Calculated properties

formula, symmetry, case, theory, remark, isotropic ¹⁷⁷Hf hyperfine coupling a [MHz], axial ¹⁷⁷Hf hyperfine coupling b (A∥ = a + 2b) [MHz]
polar orthorhombic HfO2, Pca21, "Si-on-Hf substitution paired with a N-on-O substitution (Si_Hf–N_O), charge 0, spin 1/2, on the O site with 3 Hf at a mean 2.10 Å, about C1 symmetry, nucleus: Hf with 6 O at 2.10 to 2.22 Å and 1 N at 2.24 Å, 2.24 Å from the atom with the most spin", r²SCAN on HSE06 geometries, this charge is never the stable one; the electron may be partly the host's own; the isotropic part lacks core polarization, -23.5, -0.70